Simulation summary

Calculations on the vanadium interstitial in hexagonal tungsten carbide (P-6m2) with PBEsol on r2SCAN geometries (remark: not checked against measurements) yield a dissolution energy of V, referenced to bulk V of 8.19 eV.
Calculations on the antimony interstitial in hexagonal titanium silicon carbide (P63/mmc) with PBEsol on r2SCAN geometries (remark: not checked against measurements; it pushes an atom of Si off its site) yield a dissolution energy of Sb, referenced to bulk Sb of 1.32 eV.